## Rb2MoOBr5 (I4mm), V substituting for Mo, 1 in 4
PBEsol+DMFT results
largest lasting magnetic moment of any d shell in the paramagnetic regime: 0.930 μB
largest unscreened (instantaneous) d-shell local moment: 1.765 μB

## CuNiCoSi (F-43m, No. 216), Si_Ni (q = 0), 32-site supercell
PBEsol+DMFT results
largest lasting magnetic moment of any d shell in the paramagnetic regime: 0.342 μB
largest unscreened (instantaneous) d-shell local moment: 1.396 μB

## Mn2Sr2BaSi4O14 (C2, No. 5)
PBEsol+DMFT results
largest lasting magnetic moment of any d shell in the paramagnetic regime: 3.922 μB
largest unscreened (instantaneous) d-shell local moment: 4.000 μB

## chalcopyrite InAgS2, Pd_In, substituted fraction x = 1/10
PBEsol+DMFT results
largest lasting magnetic moment of any d shell in the paramagnetic regime: 0.239 μB
largest unscreened (instantaneous) d-shell local moment: 0.832 μB